Calculated properties

Within revPBE, α-CsCl (space group Pm-3m) is found to have a computed smallest direct gap of 5.516 eV. In the lab, it shows a band gap of 8.2 eV. A bromine atom occupying a sulfur lattice site (site 2 of 3) in S4Se4Sn3Ti (space group Cm, No. 8) (1 out of 8) was studied in PBEsol, where its substitution energy E_sub equals -0.89 eV. Within LDA, B4CuIr4Pd2Zn (space group P1, No. 1) (remark: doubtful: it includes the strain energy of another functional's geometry) is found to have an energy relative to the composition-weighted average of Ir2PdCuB2 and Ir2PdZnB2 in their Cc forms of -2.779 meV per atom. Within PET-OMat-S (machine-learned potential), C2HfSn (space group P-4m2, No. 115) is found to have a frequency of the highest optical mode at Γ in the computed cell of 669.7 cm-1 and an energy relative to the composition-weighted average of HfC and SnC in their F-43m forms of 101.4 meV per atom. Within PBEsol, a neutral tellurium vacancy (next to 3 Re) in MoRe3S4Te4 (space group R3m, No. 160) (24-atom supercell, referenced to the pure elements) is found to have an E_f of 2.67 eV. A sulfur atom occupying a tellurium lattice site in As2C2Te (space group P-3m1, No. 164) (1 out of 7) was studied in r2SCAN+D3(BJ), where its electronic density of states near the Fermi level (within about 0.4 eV) equals 0.236 states/eV per atom. Within PET-OMat-S (machine-learned potential), a silver atom occupying a cadmium lattice site in thiogallate-type cadmium aluminum selenide (1 out of 5) is found to have a substitution energy E_sub of 1.25 eV. Within PBEsol, a neutral Ge-on-Sn antisite in Ge2Sn (space group P-3m1) (24-atom cell, Sn-rich) (remark: doubtful: it includes the strain energy of another functional's geometry) is found to have an E_f of -0.21 eV.